Calculated properties

With SevenNet-l3i5 (machine-learned potential), we obtain for Ni3P2 in P-4m2 (+2% axial strain in the [100] direction) a strain energy per atom of 1.198 meV/atom and an axial stress under uniaxial loading (tensile positive) of 1.615 GPa.
Calculations on Co2CuAl3 in P4/mmm (biaxially strained by +1.5% in the (100) plane) with r2SCAN meta-GGA yield an atomic volume of 12.0 Å³ per atom.
With HSE06 hybrid DFT, we obtain for PdIn2 in Fm-3m a N(E) within ~0.2 eV of E_F of 0.328 states/eV per atom, an average Fermi velocity of 13.57 10⁵ m/s, a Voigt–Reuss–Hill shear modulus of 26.75 GPa, an E_VRH of 72.68 GPa, a second-order elastic constant C11 of 119.8 GPa and a second-order elastic constant C12 of 68.59 GPa.
With TM, we obtain for Mg4As2N in I4/mmm an atomic volume of 16.6 Å³ per atom.
With HSE06 hybrid DFT, we obtain for Sc2HfZr3Zn6 in I4mm (biaxially strained by -1% in the (001) plane) a N(E) within ~0.4 eV of E_F of 0.494 states/eV per atom.
Calculations on RuF2Cl2 in Cmmm with r²SCAN+rVV10 (remark: not the ground state) yield a CBM effective mass of 2.26 m_0.
With DFT (PBEsol), we obtain for MnNiTe2O8 in P-3m1 a formation energy per atom of -0.94 eV atom⁻¹.
Calculations on CaPb2O5 in P-1 with AM05 (remark: doubtful) yield a m_h* (harmonic average over directions) of 3.094 m_0.
Calculations on alpha-NbPt3 with HSEsol yield a calculated E_gap of 0.00 eV.
Calculations on Tl2ZnF4 in I4/mmm (biaxially strained by -2% in the (001) plane) with PET-MAD-S 1.6 (machine-learned potential) yield an atomic volume of 16.4 Å³ per atom.
Calculations on Hf2TiSe4Te2 in C2/m with r²SCAN+rVV10 yield a calculated E_gap of 0.00 eV.
With TPSS, we obtain for TaAg2Al5 in I4/mmm a N(E) within ~0.2 eV of E_F of 0.319 states/eV per atom.
With HSE12, we obtain for SnSe in Pm-3m a calculated E_gap of 0.00 eV. In the lab, SnSe (Pnma) shows a band gap of 0.9 eV (approximate).
With SCAN, we obtain for Sc3NiZn2 in P-3m1 (at 12 GPa) a N(E) within ~0.2 eV of E_F of 0.585 states/eV per atom.
With GFN1-xTB (tight binding), we obtain for In4NP2As in Pm (remark: without LO-TO splitting) a highest optical phonon frequency at Γ of 398 1/cm.
With DFT (PBEsol), we obtain for CsRbCa2Sb2 in P4mm (same cell size and shape as CsRbCa2Bi2) a CBM effective mass of 0.22 m_0.
With DFT-LDA, we obtain for Co4Ga in I4/m (ferromagnetic) (remark: doubtful: it includes the strain energy of another functional's geometry) a formation energy per atom of -0.09 eV atom⁻¹.
With HSE06 hybrid DFT, we obtain for RbK4LiAs2 in R-3m (remark: doubtful) a m_h* (harmonic average over directions) of 1.227 m_0.
With r2SCAN meta-GGA, we obtain for Cr3AgO8 in C2/m a calculated E_gap of 0.59 eV.
With DFT (PBEsol), we obtain for Ag5Ge in C2/m a N(E) within ~0.2 eV of E_F of 0.284 states/eV per atom.
With DFT-LDA, we obtain for Bi2CN2O2 in P-3m1 a second-order elastic constant C13 of 94.10 GPa, a second-order elastic constant C33 of 181.6 GPa, a second-order elastic constant C44 of 18.90 GPa, a Poisson's ratio (Voigt–Reuss–Hill average) of 0.391, a v_L (polycrystal) of 4.434 km s⁻¹ and a transverse elastic wave velocity in the polycrystal of 1.877 km s⁻¹.
With DFT (PBEsol), we obtain for Co2Pt2Ni3 in C2/m (+0.8% axial strain in the [010] direction) a calculated E_gap of 0.00 eV.
Calculations on AcLaTl2Te3Se in P1 with r²SCAN+rVV10 (remark: doubtful: it includes the strain energy of another functional's geometry) yield a ΔE vs. Pm order of -3.471 meV/atom.
Calculations on LaCsSe2 in R-3m with AM05+U yield a CBM effective mass of 0.56 m_0.
With PET-OMat-S+D3(BJ) (machine-learned potential), we obtain for BeMg2Zn2SeTe4 in Cm a Voigt–Reuss–Hill shear modulus of 18.61 GPa, an E_VRH of 49.27 GPa, a Poisson's ratio (Voigt–Reuss–Hill average) of 0.324, a v_L (polycrystal) of 3.897 km s⁻¹, a transverse elastic wave velocity in the polycrystal of 1.989 km s⁻¹ and an elastic Debye temperature θ_D of 219.9 K.
With DFT (PBEsol), we obtain for Sn2SiSe3S in Cm (Cm ordering, 39% unlike pairs) an E_rel (reference: Cm ordering, 56% unlike pairs) of 4.220 meV/atom.
Calculations on Ge3Si2C in P3m1 (+4.5% shear strain between [11-20] and [0001]) with r2SCAN meta-GGA yield a N(E) within ~0.2 eV of E_F of 0.093 states/eV per atom, a strain energy per atom of 6.987 meV/atom and a shear stress of 2.762 GPa.
With HSE06 hybrid DFT, we obtain for Hg5Se4Te in R3m (same cell size and shape as Cd5Se4Te) a calculated E_gap of 0.00 eV.
With HSE06 hybrid DFT, we obtain for MnCr2GeS6 in R3 (R3 ordering, 100% unlike pairs) a total magnetic moment per atom of 1.10 Bohr magnetons per atom.
With DFT (PBEsol), we obtain for Co3RuNi4Si4 in P-1 an atomic volume of 10.8 Å³ per atom.
Calculations on C10H14O4Pt in P-1 (at 6 GPa) with MVS (remark: doubtful) yield a m_h* (harmonic average over directions) of 1.485 m_0.
With r2SCAN meta-GGA, we obtain for NbAg5 in P4/mmm (same cell size and shape as ZrAg5) a reflectance at 589 nm of 67.36 %, a n at 589 nm of 1.784, a k at 589 nm of 3.757, a n at 193 nm of 1.135 and a k at 193 nm of 1.486.